First-principles data

1. orthorhombic La2GaSi3 in Pmm2, orthorhombic: r²SCAN real permittivity ε′ at 633 nm -7.2, imaginary part of the relative permittivity at 633 nm 13
2. tetragonal Sr5SnSi2 in I4/mcm, tetragonal: r²SCAN Sr 4d projected DOS at the Fermi level (states/eV per Sr atom) 0.11, Sn 5s projected DOS at the Fermi level (states/eV per Sn atom) 0.002, Sn 5p projected DOS at the Fermi level (states/eV per Sn atom) 0.044, Si 3p projected DOS at the Fermi level (states/eV per Si atom) 0.24
3. trigonal Ba3Sc2NbO9 in P-3m1, trigonal: r²SCAN Ba 5d projected DOS at the Fermi level (states/eV per Ba atom) 0.032, Sc 3d projected DOS at the Fermi level (states/eV per Sc atom) 0.013, Nb 4d projected DOS at the Fermi level (states/eV per Nb atom) 0.006, O 2p projected DOS at the Fermi level (states/eV per O atom) 0.47
4. tetragonal YSnSe in I4/mmm, tetragonal: r²SCAN+rVV10 mean Bader basin volume V_Bader of Y 15.9 Å3, mean Bader basin volume V_Bader of Sn 28.7 Å3, mean Bader basin volume V_Bader of Se 30.6 Å3
5. Ca6Pt5Au in Immm: r²SCAN absorption cross section per particle volume (C_abs/V) for a small sphere immersed in water, 400 to 700 nm 28 μm²/μm³, absorption cross section per particle volume (C_abs/V) for a small sphere immersed in water, 700 to 1350 nm 3.1 μm²/μm³
6. hexagonal Zr6CoPd2 in P-62m, hexagonal: r²SCAN Zr–Co nearest-neighbor distance 2.52 Å, Zr–Pd nearest-neighbor distance 2.90 Å
7. monoclinic Mg6Pt5Zn in P2/m, monoclinic: r²SCAN Pt 5d projected DOS at the Fermi level (states/eV per Pt atom) 0.18, Zn 3d projected DOS at the Fermi level (states/eV per Zn atom) 0.006
8. La2Ni4CuB4 in C2/m: r²SCAN magnitude of the Ni quadrupole coupling constant 11.0 MHz, position of the highest-frequency peak in the nickel NQR spectrum 5.51 MHz, main component Vzz of the EFG tensor at Cu -6.21 ×10²¹ V/m², asymmetry parameter of the electric field gradient at Cu 0.63, magnitude of the Cu quadrupole coupling constant 33.0 MHz, position of the highest-frequency peak in the copper NQR spectrum 17.6 MHz